Calculated properties

When rhombohedral MnPtO₃ (space group R3̄, No. 148) is calculated with r²SCAN, the calculated smallest direct gap is 1.491 eV.